First-principles data

Formula & Space group & System & Functional & Remark & Result & measured \\
\hline
In2GaSb3 & Imm2 & - & DFT-PBEsol & - & ΔHf -0.1 eV per atom & - \\
Mg2GeSiO6 & Cc & biaxially strained by +2.4% in the (010) plane & DFT-PBEsol & - & cell parameter a 9.743 Å; b lattice parameter 8.742 Å; c-axis lattice parameter 5.209 Å; density 3.754 g/cm3; ⟨dNN⟩ 1.761 Å; shortest Mg nearest-neighbour distance 2.021 Å & - \\
CSi7 & Amm2 & - & vdW-DF-C09 & - & DOS within ~0.2 eV of EF 0.085 states/eV per atom & - \\
Li2BaSrH6 & P4/mmm & - & PET-MAD-S 1.6 (machine-learned potential) & - & lowest zone-center optical phonon frequency (negative if imaginary) 87.62 1/cm & - \\
YSc6AlN8 & Pmm2 & +1.5% shear strain between [001] and [100] & DFT-PBE & - & ⟨dNN⟩ 2.208 Å; shortest Y nearest-neighbour distance 2.281 Å; d_max from Y to its first coordination shell 2.376 Å & - \\
Nb2AsP & Pc & at 12 GPa & DFT-PBEsol & - & calculated E_gap 0.0 eV & - \\
Cs2SeBr3I3 & R3m & - & SevenNet-l3i5 (machine-learned potential) & - & isotropic shear modulus μ (Hill approximation) 2.55 GPa; Hill Young's modulus EH 6.76 GPa; elastic stiffness coefficient c11 10.01 GPa; elastic stiffness coefficient c12 4.91 GPa; elastic stiffness coefficient c13 4.57 GPa; elastic stiffness coefficient c33 10.80 GPa & - \\
Ru2NiAg & R-3m & - & PET-OMat-S (machine-learned potential) & - & bulk modulus K 197 GPa & - \\
PtNi3Si4 & Pm & - & DFT (LDA) & - & DOS within ~0.2 eV of EF 0.308 states/eV per atom & - \\
Zn6SeS2Te3 & P31m & biaxially strained by +0.8% in the (0001) plane & DFT-PBEsol & - & cell parameter a 7.102 Å; c-axis lattice parameter 6.659 Å; density 5.242 g/cm3; ⟨dNN⟩ 2.426 Å; shortest Zn nearest-neighbour distance 2.319 Å; d_max from Zn to its first coordination shell 2.630 Å & - \\
Ir4Ni2Ge3 & Amm2 & - & DFT-PBE & - & ΔHf -0.1 eV per atom & - \\
GeF2 (germanium difluoride) & Pnma & - & DFT-PBE & - & calculated smallest direct gap 4.420 eV & - \\
ordered Mg0.8Zn0.2O & C2/m & - & MACE-MPA-0 (machine-learned potential) & - & bulk modulus K 152 GPa & - \\
ordered Hf0.25Zr0.75O2 & Pmm2 & +6.75% [100]/[010] shear strain & DFT-PBE & doubtful & reciprocal of the direction-averaged inverse hole effective mass 1.226 m_0 & - \\
TaNbAs2P2 & Cm & +3% strain applied along the [001] axis & DFT-PBEsol & - & cell volume per atom 17 Å³/atom & - \\
PtTe2 & - & sheet & DFT-HSE06 & - & electron affinity χ 3.9 eV & - \\
ScAlO3 & - & sheet & LAK & doubtful & electron affinity χ 5.4 eV & - \\
Zr3CN2 & C2/m & +1.8% [001]/[010] shear strain & r2SCAN+D3(BJ) & - & DOS within ~0.4 eV of EF 0.278 states/eV per atom & - \\
TaW2MoS8 & Pmm2 & on the lattice of TaW2MoSe8 & DFT (LDA) & - & DOS within ~0.4 eV of EF 0.265 states/eV per atom & - \\
HgP4 & P41212 & on the lattice of ZnP4 & DFT-r2SCAN & - & ⟨dNN⟩ 2.206 Å; average Hg-site bond length (6 nearest neighbors) 2.648 Å & - \\
ZnMnO3 & R-3 & - & DFT-PBEsol & - & electron band mass 2.43 m_0 & - \\
NbGe2 & Fddd & - & PET-OMAD-S (machine-learned potential) & - & ΔHf -0.4 eV per atom & NbGe2 (hexagonal, P6222): formation enthalpy -87.1 kJ/mol (298 K, derived from disproportionation temperature and thermodynamic data) \\
Ca2AlSb & Amm2 & - & LAK & - & DOS within ~0.2 eV of EF 0.539 states/eV per atom; mean Fermi velocity ⟨vF⟩ 3.330 10⁵ m/s & - \\
ordered Hf0.75Ti0.25N & C2/m & biaxially strained by +1.5% in the (010) plane, cell otherwise fixed & DFT-PBE & - & DOS within ~0.2 eV of EF 0.391 states/eV per atom; strain energy 9.309 meV/atom; average in-plane stress (σxx + σyy)/2 (tensile > 0) 8.472 GPa & - \\